DFT results

monoclinic hafnium oxide (P2_1/c, no. 14), scandium atom occupying a hafnium lattice site paired with a hydrogen interstitial defect, charge +1, spin 1/2, about C1 symmetry, nucleus: O with 1 H at 1.84 Å, 2 Hf at 2.05 to 2.18 Å and 1 Sc at 2.11 Å, 2.69 Å from the atom with the most spin
functional: r2SCAN on HSE06 geometries
remark: in a test radical the isotropic part was over 25% off the all-electron value
¹⁷O isotropic hyperfine coupling constant: -19.0 MHz
A_dip(¹⁷O) (A∥ = A_iso + 2A_dip): -16.0 MHz

α-Al2O3 (R-3c), Be on Al's site, charge +1, spin 1, about C1 symmetry, nucleus: O with 3 Al at 1.89 to 1.98 Å, with the most spin, mean of 2 alike
functional: r2SCAN on HSE06 geometries
remark: in a test radical the isotropic part was over 25% off the all-electron value
¹⁷O isotropic hyperfine coupling constant: -44.5 MHz
A_dip(¹⁷O) (A∥ = A_iso + 2A_dip): -53.2 MHz